Simulation summary

| crystal | system | functional | remark | result |
|---|---|---|---|---|
| Hacac* → acac* + H* on the Cu(111) surface | Hacac: acetylacetone (enol), acac: acetylacetonate | rev-vdW-DF2 | - | O-H distance in the transition state (breaking bond) 1.42 Å; magnitude of the transition state's imaginary frequency (rigid slab) 1057 cm-1; net Bader charge on the adsorbate in the transition state -0.46 e; zero-point correction to the forward barrier -0.22 eV |
| bond-breaking step HCOOH* → HCOO* + H* on chlorine-precovered rhodium (111), 6.0 Cl nm⁻² | cell cross-section 1.01 nm^2 | rev-vdW-DF2 | - | O-H distance in the transition state (breaking bond) 1.95 Å; magnitude of the transition state's imaginary frequency (rigid slab) 282 cm-1; net Bader charge on the adsorbate in the transition state -0.52 e; zero-point correction to the forward barrier -0.18 eV |
| OH(a) → H(a) + O(a) on the (110) face of molybdenum precovered with oxygen at 10.7 atoms/nm² | cell cross-section 1.12 nm^2 | rev-vdW-DF2 | the layer has a lower arrangement that the search missed | O-H distance in the transition state (breaking bond) 1.28 Å; magnitude of the transition state's imaginary frequency (rigid slab) 1480 cm-1; net Bader charge on the adsorbate in the transition state -0.81 e; zero-point correction to the forward barrier -0.17 eV |
| CH<sub>3</sub>OH* + F* → CH<sub>3</sub>O* + HF* on Ru(0001) | - | rev-vdW-DF2 | - | O-H distance in the transition state (breaking bond) 2.09 Å; H-F distance in the transition state (forming bond) 0.95 Å; magnitude of the transition state's imaginary frequency (rigid slab) 233 cm-1; net Bader charge on the adsorbate in the transition state -0.55 e; zero-point correction to the forward barrier -0.07 eV |
| CH<sub>3</sub>C(CH<sub>3</sub>)OH* → CH<sub>3</sub>C(CH<sub>3</sub>)O* + H* on Ir(111) | - | rev-vdW-DF2 | - | O-H distance in the transition state (breaking bond) 1.45 Å; magnitude of the transition state's imaginary frequency (rigid slab) 930 cm-1; net Bader charge on the adsorbate in the transition state -0.19 e; zero-point correction to the forward barrier -0.19 eV |